Simulation summary

Sb<sub>2</sub>Se<sub>2</sub>Te [R-3m], (0001) biaxial strain, ε = +1% by PET-OMat-S+D3(BJ) (machine-learned potential) -> lowest optical phonon at the zone centre (negative if imaginary) 59.49 cm⁻¹